DFT results

Task: estimate the r2SCAN result for the recoil ejection of SiCl from the surface of Si(100)-(2×1) surface with one OH and one H per dimer (all OH on one side of the dimer row) after substitution of Cl for OH at 0.8 sites/nm² (COM kick to SiCl along the outward normal, 3 Si-Si bonds to slab, group's Si at depth 2.10 Å from topmost atom, A_cell = 1.18 nm², T = 0 K) (remark: Bader's method divides the host's own bonds unreliably).
Answer: QTAIM charge of the kicked Si atom prior to the kick 0.63 e and average Bader charge on the bonded Si neighbours prior to recoil 0.29 e